formula, case, method, remark, ¹¹⁵In C_Q [MHz]
low-density amorphous InGaZnO4 (4.75 g/cm³), "In atom (bonded to 5 O; 3.15 Å from the defect) at an O vacancy holding two H (charge 0; as two H on metals; the missing O was bonded to 2 In, 1 Ga and 1 Zn; nearest metals Zn at 2.0 Å, Ga at 2.4 Å, In at 2.5 Å, In at 2.5 Å and Ga at 3.3 Å)", LAK on r2SCAN geometries, "such values missed their lab check, which had only other elements; a learned potential made the glass; the sign means little, as η is near 1", -75